Calculated properties

Q: What does r2SCAN meta-GGA give for MgBePb4S6 (Cm, No. 8)?
A: The heat of formation is -0.84 eV per atom.

Task: estimate the MS0 result for ZrHfCrC (P-6m2, No. 187).
Answer: mean density of states in a window of roughly ±0.2 eV centred on E_F 0.719 states/eV per atom, spin polarisation near the Fermi level -16.53 % and largest single-site spin moment (m_max) 1.782 μ_B

Task: estimate the SevenNet-l3i5+D3(BJ) (machine-learned potential) result for C8H20AsLiO4 (C2/c, No. 15) (at 9 GPa) (remark: doubtful: it relaxed to a cell whose proportions differ from the given one's by over 8%; without LO-TO splitting).
Answer: highest Γ-point phonon frequency 3239 1/cm

Measurements on Ar (solid, Fm-3m) at ambient pressure find a band gap of 14.17 eV (exciton absorption spectrum).
Q: What does B1WC give for face-centered cubic argon (at 8 GPa)?
A: The calculated electronic band gap is 10.94 eV.

Task: estimate the HSE06 hybrid DFT result for MgCu2SiSSe3 (Cm, No. 8) (67% unlike-species pairs, Cm ordering).
Answer: unit cell dimension a 7.941 Å, unit cell dimension b 7.970 Å, unit-cell edge length c 6.672 Å, ρ 4.359 g/cc and average distance from each atom to its closest neighbor 2.283 Å

Task: estimate the PBEsol+DMFT result for Co3CuIn2 (P3m1, No. 156) (at 4.5 GPa).
Answer: calculated electronic band gap 0.00 eV

Q: What does MACE-MPA-0 (machine-learned potential) give for Lu3CuO6 (P-1) (+3% uniaxial strain along [010], other dimensions held)?
A: The elastic strain energy is 10.85 meV/atom and the uniaxial tensile stress (negative in compression) is 9.171 GPa.

Task: estimate the MACE-MPA-0 (machine-learned potential) result for PtNi2Ge (I-4m2).
Answer: C44 57.97 GPa, isotropic Poisson ratio (VRH) 0.396, polycrystalline P-wave velocity 4.459 km/s, polycrystalline transverse sound velocity 1.852 km/s and Debye temperature from elastic constants 267.0 K

Q: What does r2SCAN meta-GGA give for Ba2RhPdSn4 (Amm2, No. 38) (+3% isotropic strain within the (100) plane)?
A: The V/N is 28.1 Å3/atom.

Task: estimate the HSE06 hybrid DFT result for Al2TeO6 (P-31m).
Answer: V/N 9.2 Å3/atom

Q: What does PET-OMat-S (machine-learned potential) give for VSn4 (I-42m) (+2% uniaxial strain along [100])?
A: The V/N is 24.8 Å3/atom.

Task: estimate the HSE06 hybrid DFT result for CdGeAs2 (cadmium germanium arsenide) (P-4m2, No. 115) (in the unit cell of ZnGeAs2).
Answer: mean density of states in a window of roughly ±0.2 eV centred on E_F 0.024 states/eV per atom